Computed values

r²SCAN+rVV10 run on amorphous Ta80Hf13Si7 oxide (remark: a learned potential made the glass) finished: harmonic specific heat at 100 K = 0.128 kJ/(kg K), harmonic specific heat at 150 K = 0.188 kJ/(kg K), harmonic specific heat at 200 K = 0.234 kJ/(kg K), harmonic specific heat at 250 K = 0.269 kJ/(kg K), harmonic specific heat at 300 K = 0.296 kJ/(kg K), harmonic specific heat at 400 K = 0.333 kJ/(kg K)
r²SCAN+rVV10 run on melt-quenched amorphous Zn₀.₅Hf₀.₂₅Mg₀.₂₅O₁.₂₅ (remark: a learned potential made the glass) finished: harmonic specific heat at 100 K = 0.184 kJ/(kg K), harmonic specific heat at 150 K = 0.272 kJ/(kg K), harmonic specific heat at 200 K = 0.339 kJ/(kg K), harmonic specific heat at 250 K = 0.388 kJ/(kg K), harmonic specific heat at 300 K = 0.424 kJ/(kg K), harmonic specific heat at 400 K = 0.467 kJ/(kg K)
r²SCAN+rVV10 run on melt-quenched amorphous Hf₀.₅₁Ta₀.₄₉O₂.₂₄₅ (remark: a learned potential made the glass) finished: harmonic specific heat at 100 K = 0.119 kJ/(kg K), harmonic specific heat at 150 K = 0.176 kJ/(kg K), harmonic specific heat at 200 K = 0.220 kJ/(kg K), harmonic specific heat at 250 K = 0.254 kJ/(kg K), harmonic specific heat at 300 K = 0.279 kJ/(kg K), harmonic specific heat at 400 K = 0.312 kJ/(kg K)
r²SCAN+rVV10 run on melt-quenched amorphous As₂₂In₁₈Se₆₀ (remark: a learned potential made the glass) finished: harmonic specific heat at 500 K = 0.290 kJ/(kg K), harmonic specific heat at 600 K = 0.292 kJ/(kg K)
r²SCAN+rVV10 run on melt-quenched amorphous C₀.₄₇Si₀.₄₆H₀.₀₇ (ρ = 2.418 g/cm³) (remark: a learned potential made the glass; the glass is under strong stress) finished: harmonic specific heat at 100 K = 0.179 kJ/(kg K), harmonic specific heat at 150 K = 0.358 kJ/(kg K), harmonic specific heat at 200 K = 0.528 kJ/(kg K), harmonic specific heat at 250 K = 0.673 kJ/(kg K), harmonic specific heat at 300 K = 0.790 kJ/(kg K), harmonic specific heat at 400 K = 0.956 kJ/(kg K)
r²SCAN+rVV10 run on melt-quenched amorphous As₃₄Ge₃₀Te₃₆ (remark: a learned potential made the glass) finished: harmonic specific heat at 500 K = 0.263 kJ/(kg K), harmonic specific heat at 600 K = 0.265 kJ/(kg K)
r2SCAN meta-GGA run on amorphous Fe65Zr15B11C9 (remark: a learned potential made the glass) finished: harmonic specific heat at 100 K = 0.224 kJ/(kg K), harmonic specific heat at 150 K = 0.310 kJ/(kg K), harmonic specific heat at 200 K = 0.362 kJ/(kg K), harmonic specific heat at 250 K = 0.395 kJ/(kg K), harmonic specific heat at 300 K = 0.416 kJ/(kg K), harmonic specific heat at 400 K = 0.441 kJ/(kg K)
r²SCAN+rVV10 run on melt-quenched amorphous As₂₉Se₁₅Te₅₆ (remark: a learned potential made the glass) finished: harmonic specific heat at 100 K = 0.187 kJ/(kg K), harmonic specific heat at 150 K = 0.211 kJ/(kg K), harmonic specific heat at 200 K = 0.221 kJ/(kg K), harmonic specific heat at 250 K = 0.227 kJ/(kg K), harmonic specific heat at 300 K = 0.230 kJ/(kg K), harmonic specific heat at 400 K = 0.233 kJ/(kg K)
r2SCAN meta-GGA run on amorphous Fe60Co20B20 (remark: a learned potential made the glass) finished: harmonic specific heat at 100 K = 0.232 kJ/(kg K), harmonic specific heat at 150 K = 0.331 kJ/(kg K), harmonic specific heat at 200 K = 0.391 kJ/(kg K), harmonic specific heat at 250 K = 0.428 kJ/(kg K), harmonic specific heat at 300 K = 0.452 kJ/(kg K), harmonic specific heat at 400 K = 0.481 kJ/(kg K)
r²SCAN+rVV10 run on amorphous Al60Si23Ta17 oxide (remark: a learned potential made the glass) finished: harmonic specific heat at 500 K = 0.702 kJ/(kg K), harmonic specific heat at 600 K = 0.739 kJ/(kg K)
r²SCAN+rVV10 run on melt-quenched amorphous Zr₀.₅Hf₀.₃La₀.₂OxNy (N/(N+O) = 0.15) (remark: a learned potential made the glass) finished: harmonic specific heat at 100 K = 0.147 kJ/(kg K), harmonic specific heat at 150 K = 0.220 kJ/(kg K), harmonic specific heat at 200 K = 0.276 kJ/(kg K), harmonic specific heat at 250 K = 0.317 kJ/(kg K), harmonic specific heat at 300 K = 0.346 kJ/(kg K), harmonic specific heat at 400 K = 0.383 kJ/(kg K)
r2SCAN meta-GGA run on a-B₁₆Fe₃₈Ni₄₆ (remark: a learned potential made the glass; some cells are partly ordered) finished: harmonic specific heat at 500 K = 0.474 kJ/(kg K), harmonic specific heat at 600 K = 0.482 kJ/(kg K)